First-principles data

* Si dangling bond back-bonded to three Si atoms near the HfO2/Si(001) interface, 0.7 Å into the Si from interface 2, the lower (001) face of Si against HfO2, total charge +1, reaction: Si-H + H in a bond of the channel → bare Si + H2: HISS (remark: one path at one site in one model; the same calculation in HSE06 missed its lab check) reactant-state energy measured from the separated neutral dangling bond, H2 in vacuum and a hole at the valence band maximum of silicon -0.69 eV, energy of the transition state with respect to a lone neutral dangling bond, a free H2 molecule and a hole at the Si VBM 0.36 eV, energy of the final state with respect to the bare neutral dangling bond, a free H2 molecule and a hole at the silicon valence band maximum -0.12 eV
* Si dangling bond back-bonded to three Si atoms near the Al2O3/Si(001) interface, 0.9 Å into the Si from interface 1, the upper (001) face of Si against Al2O3, total charge +1, reaction: Si-H + H in a bond of the channel → bare Si + H2: HSE06 (remark: one path at one site in one model; an end point may not be fully relaxed; the path dips below its start; this method missed its lab check) reactant-state energy measured from the separated neutral dangling bond, H2 in vacuum and a hole at the valence band maximum of silicon -0.05 eV
* Si dangling bond (backed by two Si and one O) near the interface of SiO2 on Si(001) (model 3), 0.7 Å into the Si from interface 2, total charge +1, reaction: Si-H + H on an anion → bare Si + H2: r2SCAN (remark: one path at one site in one model; the H2 is bound to the site; the same calculation in HSE06 missed its lab check) reactant-state energy measured from the separated neutral dangling bond, H2 in vacuum and a hole at the valence band maximum of silicon 0.09 eV, energy of the transition state with respect to a lone neutral dangling bond, a free H2 molecule and a hole at the Si VBM 0.24 eV, energy of the final state with respect to the bare neutral dangling bond, a free H2 molecule and a hole at the silicon valence band maximum 0.18 eV